amorphous oxide with a metal composition of In:Ga:Zn = 1:3:2, In atom (bonded to 6 O; 2.72 Å from the defect) at an O vacancy (charge +2; the missing O was bonded to 1 In, 2 Ga and 1 Zn; nearest metals In at 2.0 Å, Ga at 2.3 Å, Zn at 2.4 Å, Ga at 2.4 Å and In at 2.7 Å) by LAK on r²SCAN geometries (remark: such values missed their lab check, which had only other elements; a learned potential made the glass; includes a lasting rearrangement of the glass) → ¹¹⁵In quadrupolar coupling constant C_Q 289 MHz
amorphous oxide with a metal composition of In:Ga:Zn = 3:1:1, In atom (bonded to 5 O; to 6 O without the defect; 2.01 Å from the defect) at an O vacancy (charge 0; the missing O was bonded to 3 In; nearest metals In at 1.7 Å, In at 1.9 Å, In at 2.0 Å, In at 3.6 Å and Zn at 3.7 Å) by HSE06 on r²SCAN geometries (remark: such values missed their lab check, which had only other elements; a learned potential made the glass) → ¹¹⁵In quadrupolar coupling constant C_Q 194 MHz
non-crystalline In2O3, In atom (bonded to 5 O at 2.05 to 2.28 Å) (the lower in coupling of 2 such), melt-quench model no. 5, without defects by r²SCAN with semicore states (remark: such values missed their lab check, which had only other elements; a learned potential made the glass) → ¹¹⁵In quadrupolar coupling constant C_Q -161 MHz
amorphous indium-zinc oxide (2:1 In:Zn), In atom (bonded to 6 O at 2.12 to 2.53 Å), melt-quench model no. 6, without defects by LAK on r²SCAN geometries (remark: such values missed their lab check, which had only other elements; a learned potential made the glass) → ¹¹⁵In quadrupolar coupling constant C_Q 200 MHz
amorphous oxide with a metal composition of In:Ga:Zn = 2:1:3, In atom (bonded to 5 O; to 6 O without the defect; 3.55 Å from the defect) at interstitial H (charge -1; as a hydroxyl; nearest metals Zn at 2.5 Å, In at 2.7 Å, Zn at 2.7 Å, Zn at 2.8 Å and In at 3.1 Å) by HSE06 on r²SCAN geometries (remark: such values missed their lab check, which had only other elements; a learned potential made the glass; metals trap two of the electrons, and in HSE06 such forms are almost never as stable as charge +1; includes a lasting rearrangement of the glass; the sign means little, as η is near 1) → ¹¹⁵In quadrupolar coupling constant C_Q -234 MHz
amorphous indium-gallium oxide (2:1 In:Ga), In atom (bonded to 6 O at 2.10 to 2.46 Å), melt-quench model no. 6, without defects by LAK on r²SCAN geometries (remark: such values missed their lab check, which had only other elements; a learned potential made the glass) → ¹¹⁵In quadrupolar coupling constant C_Q 243 MHz
amorphous oxide with a metal composition of In:Ga:Zn = 1:4:1, In atom (bonded to 5 O; to 6 O without the defect; 2.60 Å from the defect) at an O vacancy (charge 0; the missing O was bonded to 3 In and 1 Ga; nearest metals Ga at 1.6 Å, In at 1.8 Å, In at 2.6 Å, In at 2.7 Å and Ga at 3.2 Å) by HSE06 on r²SCAN geometries (remark: such values missed their lab check, which had only other elements; a learned potential made the glass) → ¹¹⁵In quadrupolar coupling constant C_Q 216 MHz
amorphous indium-gallium oxide (1:2 In:Ga), In atom (bonded to 6 O; 3.93 Å from the defect) at an O vacancy (charge 0; the missing O was bonded to 3 Ga; nearest metals Ga at 1.5 Å, In at 2.2 Å, Ga at 2.8 Å, Ga at 2.9 Å and Ga at 3.4 Å) by DFT (r2SCAN) (remark: such values missed their lab check, which had only other elements; a learned potential made the glass; the sign means little, as η is near 1) → ¹¹⁵In quadrupolar coupling constant C_Q -141 MHz, EFG asymmetry parameter η 0.91
amorphous indium-zinc oxide (5:1 In:Zn), In atom (bonded to 5 O; 3.09 Å from the defect) at interstitial H (charge +1; as a hydroxyl; nearest metals Zn at 2.5 Å, Zn at 2.5 Å, In at 2.7 Å, In at 2.7 Å and In at 2.8 Å) by HSE06 on r²SCAN geometries (remark: such values missed their lab check, which had only other elements; a learned potential made the glass) → ¹¹⁵In quadrupolar coupling constant C_Q -261 MHz
amorphous In-Ga-Zn oxide (In:Ga:Zn = 10:1:1), In atom (bonded to 6 O; 2.36 Å from the defect) at an O vacancy (charge +2; the missing O was bonded to 3 In; nearest metals In at 1.8 Å, In at 2.4 Å, In at 2.5 Å, In at 3.2 Å and In at 3.3 Å) by LAK on r²SCAN geometries (remark: such values missed their lab check, which had only other elements; a learned potential made the glass) → ¹¹⁵In quadrupolar coupling constant C_Q -255 MHz
amorphous oxide with a metal composition of In:Ga:Zn = 5:1:6, In atom (bonded to 6 O at 2.03 to 2.52 Å), melt-quench model no. 7, without defects by r²SCAN with semicore states (remark: such values missed their lab check, which had only other elements; a learned potential made the glass) → ¹¹⁵In quadrupolar coupling constant C_Q 228 MHz
amorphous oxide with a metal composition of In:Ga:Zn = 5:1:3, In atom (bonded to 5 O; to 6 O without the defect; 2.52 Å from the defect) at an O vacancy (charge +2; the missing O was bonded to 2 In and 2 Zn; nearest metals In at 2.1 Å, Zn at 2.4 Å, In at 2.5 Å, Zn at 2.7 Å and Zn at 2.9 Å) by DFT (r2SCAN) (remark: such values missed their lab check, which had only other elements; a learned potential made the glass; includes a lasting rearrangement of the glass) → ¹¹⁵In quadrupolar coupling constant C_Q 206 MHz, EFG asymmetry parameter η 0.54
amorphous In-Ga-Zn oxide (In:Ga:Zn = 2:3:1), In atom (with a share of the trapped electrons; neighbours O at 2.07, 2.12 and 2.17 Å; nearest metal In at 2.77 Å; 1.47 Å from the defect) at an O vacancy with one H 2.6 Å away (charge -1; as H on metal; the missing O was bonded to 3 In; the metals nearest to the vacant site are In at 1.5 Å, In at 2.0 Å, In at 2.3 Å, Ga at 3.1 Å and Zn at 3.2 Å) by DFT (r2SCAN) (remark: such values missed their lab check, which had only other elements; a learned potential made the glass; metals trap two of the electrons, and in HSE06 such forms are almost never as stable as charge +1) → ¹¹⁵In quadrupolar coupling constant C_Q -216 MHz, EFG asymmetry parameter η 0.29
amorphous In-Ga-Zn oxide (In:Ga:Zn = 3:2:1), In atom (bonded to 5 O and 1 H; to 6 O without the defect; 1.90 Å from the defect) at interstitial H (charge -1; as H on metal; nearest metals In at 1.8 Å, In at 1.9 Å, Zn at 3.0 Å, In at 3.2 Å and Ga at 3.2 Å) by LAK on r²SCAN geometries (remark: such values missed their lab check, which had only other elements; a learned potential made the glass; usually not the lowest form at this charge; includes a lasting rearrangement of the glass) → ¹¹⁵In quadrupolar coupling constant C_Q 205 MHz
amorphous indium-gallium oxide (3:1 In:Ga), In atom (bonded to 6 O at 2.11 to 2.41 Å), melt-quench model no. 8, without defects by LAK on r²SCAN geometries (remark: such values missed their lab check, which had only other elements; a learned potential made the glass) → ¹¹⁵In quadrupolar coupling constant C_Q -136 MHz
amorphous indium-gallium oxide (1:1 In:Ga), In atom (bonded to 6 O; 3.52 Å from the defect) at an O vacancy with one H 2.5 Å away (charge -1; as H on metal; the missing O was bonded to 3 In; the metals nearest to the vacant site are In at 1.6 Å, In at 1.9 Å, In at 2.2 Å, Ga at 3.2 Å and In at 3.5 Å) by DFT (r2SCAN) (remark: such values missed their lab check, which had only other elements; a learned potential made the glass; metals trap two of the electrons, and in HSE06 such forms are almost never as stable as charge +1) → ¹¹⁵In quadrupolar coupling constant C_Q -372 MHz, EFG asymmetry parameter η 0.07